| compound | space group | case | method | remark | largest Cs–ligand distance in the first coordination shell [angstrom] |
|---|---|---|---|---|---|
| Cs$_2$Bi$_2$O$_5$ | No. 1 | uniaxially strained by -2.25% along [100], zero transverse strain | GGA-PBEsol | doubtful | 3.618 |